DFT results

two-atom system of uncharged He and Ne in free space, lowest-energy state found, with respect to the isolated atoms / scalar-relativistic PBE0 (remark: the same calculation in r2SCAN missed its lab check on noble gases' repulsion below 80 eV) / interaction energy (0.6 Å apart) 43.56 eV / interaction energy (0.7 Å apart) 31.43 eV / interaction energy (0.8 Å apart) 22.28 eV / interaction energy (0.9 Å apart) 15.28 eV / interaction energy (1 Å apart) 10.23 eV / interaction energy (1.1 Å apart) 6.763 eV
amorphous InGaZnO4 of low density (5.53 g/cm³), O atom (bonded to 2 In and 1 Zn; to 3 In and 1 Zn without the defect; 2.26 Å from the defect) at an O vacancy (charge 0; the missing O was bonded to 3 In and 1 Ga; nearest metals In at 2.2 Å, Ga at 2.2 Å, In at 2.4 Å, In at 2.8 Å and In at 3.0 Å) / DFT-r2SCAN (remark: such values missed their lab check; a learned potential made the glass; the sign means little, as η is near 1) / quadrupole coupling C_Q of ¹⁷O 4.42 MHz / field-gradient asymmetry η 0.94
the gas-phase dissociative ionization e⁻ + AlH2(OH2) → AlH(OH2) + H⁺ + 2 e⁻ / r2SCAN-D4//ωB97X-D3(BJ) (remark: not checked against measurements; a structure keeps a stray imaginary mode) / thermochemical threshold energy at 0 K 16.15 eV
6-atom Al cluster on the Co(0001) surface, lowest total energy among the structures sampled, no cluster-surface reaction / RPBE (remark: the same calculation in r2SCAN+rVV10 missed its lab check; a larger cell may hold a lower, longer shape) / binding energy per atom against isolated adatoms (positive if bound) 0.43 eV / energy to detach one atom as an isolated adatom 0.71 eV / energy per atom relative to the bulk metal -0.40 eV / binding energy per atom against free atoms (positive if bound) 3.56 eV / energy to split into adsorbed clusters of 4 and 2 atoms 1.02 eV / energy to split into adsorbed clusters of 3 and 3 atoms 0.71 eV
gas-phase reaction GeCl2(NH2)2 → GeCl2(NH2) + NH2 / CCSD(T)//PBE0-D3(BJ) (remark: not checked against measurements) / bond dissociation enthalpy at 298 K 363.5 kJ/mol
polar orthorhombic (Pca21) ZrO2 with Y on 3.12% of the cation sites and V on 3.12% of the cation sites, stress-free, one quasi-random Zr30YVO64 cell, single domain, axis 1 the long one and 3 along the polarization as counted from fluorite / r2SCAN+rVV10 (remark: not checked against measurements) / elastic constant C11 322 GPa / elastic constant C22 369 GPa / elastic constant C33 364 GPa / elastic constant C23 122 GPa / elastic constant C13 96 GPa / elastic constant C12 123 GPa
CHCF adsorbed on the Ir(111) surface / optB88-vdW//rev-vdW-DF2 (remark: the same calculation in rev-vdW-DF2 missed its lab check on binding energies) / harmonic free energy of adsorption at 10 Pa (200 °C) -2.28 eV / harmonic free energy of adsorption at 10 Pa (300 °C) -2.01 eV / harmonic free energy of adsorption at 10 Pa (400 °C) -1.74 eV
gaseous In(OiPr)2, name: diisopropoxoindium / ωB97M-V//ωB97X-D3(BJ) / In 5s share of the extra electron's orbital in the relaxed anion 42 % / O 2p share of the extra electron's orbital in the relaxed anion 26 % / In 5p share of the extra electron's orbital in the relaxed anion 22 % / root-mean-square radius of the extra electron's orbital in the relaxed anion 2.1 Å